r2SCAN gives RbBrF2 in P63/mmc (-1% biaxial strain in the (0001) plane) a volume per atom of 26.8 Å3/atom.
PET-OMAD-S+D3(BJ) (machine-learned potential) predicts that monoclinic ordered As$_2$Se$_{1.5}$Te$_{1.5}$ in Cm has a softest optical mode frequency at q = 0 (negative if unstable) of 54.21 cm^-1.
rev-vdW-DF2 gives tetragonal Ir-Rh compound IrRh in I4$_1$/amd a volume per atom of 14.1 Å3/atom.
vdW-DF2 predicts that tetragonal copper indium phosphide (Cu$_5$InP) in P4/mmm has a mean density of states in a window of roughly ±0.2 eV centred on E$_F$ of 0.346 states/eV per atom.